Computed values

We ran DFT-PBEsol on intermetallic Hf<sub>3</sub>TiIr<sub>4</sub> (Imm2) (remark: without LO-TO splitting) and found that its highest optical phonon frequency at Γ is 240 cm-1.